Simulation summary

According to r2SCAN, Sr<sub>7</sub>Ir<sub>4</sub>O<sub>15</sub> in P2<sub>1</sub> has a NN Ir–O separation of 1.95 Å and a NN Sr–O separation of 2.41 Å.
According to r2SCAN with spin–orbit coupling, n-type conduction in Ba(BF<sub>4</sub>)F in Pmn2<sub>1</sub> has a max. power factor/τ (Seebeck magnitude ≥ 100 μV/K, T = 300 K) of 3.2 ×10¹⁰ W/(m K² s), a max. power factor/τ (Seebeck magnitude ≥ 100 μV/K, T = 600 K) of 8.7 ×10¹⁰ W/(m K² s) and a max. power factor/τ (Seebeck magnitude ≥ 100 μV/K, T = 900 K) of 19 ×10¹⁰ W/(m K² s).
At the r2SCAN+rVV10 and r2SCAN level, CuAlGeTe<sub>4</sub> in I-4 shows a maximum thickness-shear electromechanical coupling coefficient k² of 0.6 %, a max. e31,f (clamped film) of 0.18 C m⁻² and a largest energy harvesting figure of merit e<sub>31</sub>,f²/ε of 0.25 GPa.
At the r2SCAN level, Ag<sub>2</sub>CdSiSe<sub>2</sub>S<sub>2</sub> in C2 (remark: without LO-TO splitting) shows a highest Γ-point phonon frequency of 493 cm-1.